compound  space group  experimental value  method  remark  formation energy from the elements [eV per atom]
orthorhombic InGa<sub>2</sub>As<sub>2</sub>Sb  Imm2  -  PBE  doubtful: it includes the strain energy of another functional's geometry  -0.22
rhombohedral BiGaO<sub>3</sub>  R3c  -  LDA  -  -1.88
trigonal BaMg<sub>2</sub>F<sub>6</sub>  P-3m1  -  RPBE  doubtful: it includes the strain energy of another functional's geometry  -3.27
hexagonal molybdenum monoarsenide  P6<sub>3</sub>/mmc  -  PET-OMat-S (machine-learned potential)  -  -0.19
hexagonal NbTa<sub>2</sub>MoS<sub>8</sub>  P-6m2  -  PBE+D3(BJ)  -  -1.11
monoclinic LiAg<sub>3</sub>I<sub>4</sub>  C2/m  -  PBE  -  -0.53
orthorhombic GaB<sub>2</sub>N<sub>2</sub>P  Amm2  -  r2SCAN+rVV10  -  -0.31
monoclinic ordered Ga<sub>0.5</sub>Al<sub>0.5</sub>N  Cm  -  PET-MAD-S 1.6 (machine-learned potential)  -  -1.16
InGaO2  P63/mmc  -  MACE-MPA-0 (machine-learned potential)  doubtful: it includes the strain energy of another functional's geometry  -1.51
tetragonal CeTi<sub>2</sub>Ga<sub>2</sub>Sb  P4mm  -  PBEsol  doubtful: it includes the strain energy of another functional's geometry  -0.27
Mo3Mn3IrAu  Pm  -  PBE  -  0.09
rhombohedral ordered In<sub>0.5</sub>Ga<sub>0.5</sub>Te  R3m  -  PBE+D3(BJ)  -  -0.28
hexagonal Bi<sub>2</sub>ScAlO<sub>6</sub>  P-6m2  -  PBE  -  -1.99
rhombohedral WSiC<sub>2</sub>  R3m  -  PET-OMAD-S (machine-learned potential)  -  0.28
hexagonal Nd<sub>3</sub>Mn<sub>9</sub>Si<sub>2</sub>Sb<sub>3</sub>  P-62m  -  PBE  -  -0.08
rhombohedral nickel trialuminide  R-3m  NiAl3 (Pnma): formation enthalpy -150.6 kJ/mol  PET-OMat-S (machine-learned potential)  -  -0.24